At the a dielectric-dependent hybrid + SOC level, the β-AlGaO3–β-Al1.5In0.25Ga0.25O3 heterointerface, strained to β-Al1.5In0.25Ga0.25O3 (001) (remark: this method failed a lab check: barrier for holes) shows a VBM of β-AlGaO3 relative to β-Al1.5In0.25Ga0.25O3 of 0.122 eV.